Simulation summary

Crystal & Symmetry & Case & Method & Remark & Theoretical E$_{gap}$ [eV] \\
\hline
rhombohedral NiGaF$_6$ & R-3 & - & DFT-HSE06 & doubtful: a missing or small moment may come from starting with too little spin, or none & 1.94 \\
tetragonal Na$_4$Be$_4$AsP$_3$ & I4mm & at p = 6 GPa & HSEsol & - & 2.12 \\
Cd4HgSSe4 & R3m & +0.8% biaxial strain in the (0001) plane & DFT (LDA) & - & 0.16 \\
FeCoAl2 & Fm-3m & - & DFT-r2SCAN & - & 0.00 \\
tetragonal La$_2$ScAg & P4mm & - & DFT-HSE06 & - & 0.00 \\
PtCuS2 & Pmna & - & DFT-HSE06 & - & 0.00 \\
cubic TiNbVW & F-43m & -1.5% isotropic strain within the (001) plane & DFT-r2SCAN & - & 0.00 \\
orthorhombic ZrWN & Imma & with the lattice vectors of TiWN & BEEF-vdW & - & 0.00 \\
rhombohedral RuPt & R-3m & - & vdW-DF3-opt1 & - & 0.00 \\
trigonal HfTi$_2$SiC$_4$ & P3m1 & -0.8% isotropic strain within the (0001) plane & DFT-PBEsol & - & 0.51 \\
2H-TaS2 & P63/mmc & +1.5% biaxial strain in the (0001) plane & HSE06+D3(BJ) & - & 0.00 \\
trigonal SrSn$_2$S$_3$ & P-3m1 & - & TM & - & 0.47 \\
SiGe7 & P-4m2 & at 4 GPa & DFT-PBEsol & - & 0.28 \\
monoclinic Na$_2$MgZrTe$_4$ & P2/m & - & DFT-HSE06 & - & 0.74 \\
tetragonal Ti$_3$Pt$_4$ & I4/mmm & under uniaxial strain of -0.8% in the [100] direction & DFT-HSE06 & - & 0.00 \\
monoclinic SnGe$_2$Se$_6$ & C2/m & - & rVV10 & - & 0.00 \\